## Mg$_{5}$ZnGa$_{6}$ (Immm, no. 71)
r²SCAN results
nearest-neighbour Mg–Ga distance: 2.85 Å
nearest-neighbour Mg–Zn distance: 2.88 Å

## Y4ZnBi (F-43m)
r²SCAN results
heat of formation: -0.45 eV/atom

## Ca$_{3}$Pd$_{2}$Au$_{9}$ (Immm, no. 71)
r²SCAN results
heat of formation: -0.55 eV/atom

## TlBiOSe (P4/nmm, no. 129)
r²SCAN+rVV10 shifted to the HSE06 gap results
computed E$_{onset}$ − E$_{g}$: 0.51 eV
direct absorption onset at α = 10 μm⁻¹: 2.10 eV
direct-transition absorption coefficient α(589 nm): 10 per μm
photovoltaic efficiency limit of a 0.5 μm film from direct optical transitions: 15.4 %